Simulation summary

According to HSE, Al on Hf's site next to Sc on Hf's site in HfZrO4 [Pc] (an ordered alloy) (remark: shallow levels aren't counted) has a minimum stable defect charge q of -2 e.